tetragonal Rb5AuO2Te in P4/mmm was studied in DFT-HSE06, where its formation energy equals -1.0 eV/atom.
tetragonal Cu10Zn8InSn in I4/mmm was studied in DFT (LDA) (remark: doubtful: it includes the strain energy of another functional's geometry), where its formation energy equals 0.0 eV/atom.
Within SCAN+rVV10, monoclinic fergusonite lutetium orthoniobate (remark: doubtful: it includes the strain energy of another functional's geometry) is found to have a formation energy of -3.5 eV/atom.
monoclinic YAl3O6 in C2/c was studied in DFT-HSE06, where its formation energy equals -3.3 eV/atom.
hexagonal Ca3AuIn3Ge2 in P-62m was studied in DFT-r2SCAN, where its formation energy equals -0.7 eV/atom.
monoclinic Ti6CN2O3 in C2/m was studied in r2SCAN+D3(BJ)-ATM, where its formation energy equals -2.3 eV/atom.
HfSeHBr in R3m was studied in rVV10, where its formation energy equals -1.2 eV/atom.
hexagonal Ca3AuIn3Si2 in P-62m was studied in PET-MAD-S 1.6 (machine-learned potential), where its formation energy equals -0.6 eV/atom.
tetragonal SrMg2PtSi in I4mm was studied in r2SCAN+D3(BJ), where its formation energy equals -0.7 eV/atom.
Within PBEsol+D3(BJ), rhombohedral BaBiSbB2O7 in R3 is found to have a formation energy of -2.2 eV/atom.
Within r2SCAN+SOC, TiV2Sn in P42/mmc is found to have a formation energy of -0.1 eV/atom.
monoclinic MoW2Mn6Si3 in C2/m was studied in PET-OMat-S (machine-learned potential), where its formation energy equals -0.3 eV/atom.
Within optB88-vdW, a 2D form of triclinic NbSeSI2 in P-1 (1-layer-thick film) (remark: doubtful: it includes the strain energy of another functional's geometry) is found to have a formation energy of -0.8 eV/atom.
orthorhombic CaMgB8 in Pmn21 was studied in WC (remark: doubtful: it includes the strain energy of another functional's geometry), where its formation energy equals -0.2 eV/atom.
hexagonal V2W in P63/mmc was studied in MACE-MPA-0 (machine-learned potential), where its formation energy equals 0.0 eV/atom.
Within DFT-r2SCAN, tetragonal ordered Co2FeSi0.75Ge0.25 in P4/mmm is found to have a formation energy of -0.3 eV/atom.
YHf5N6 in C2/m was studied in PET-OMat-S (machine-learned potential), where its formation energy equals -1.8 eV/atom.
Within DFT-r2SCAN, trigonal InSnSb in P3m1 is found to have a formation energy of 0.0 eV/atom.
Within DFT-PBEsol, monoclinic Nb2GeO6 in Cc is found to have a formation energy of -2.4 eV/atom.
Within DFT-r2SCAN, a sheet of PdP2S6 in C2 (1 layer) (remark: doubtful: it includes the strain energy of another functional's geometry) is found to have a formation energy of -0.2 eV/atom.
CdZnPb2As4 in I-4 was studied in DFT-PBEsol, where its formation energy equals 0.0 eV/atom.
VZnGa2 in I-4m2 was studied in DFT-PBEsol, where its formation energy equals -0.2 eV/atom.
Nb2TiSe6 in C2/m was studied in rVV10, where its formation energy equals -0.9 eV/atom.
Within DFT (LDA), Y4SnSbSe2 in P2/m is found to have a formation energy of -1.5 eV/atom.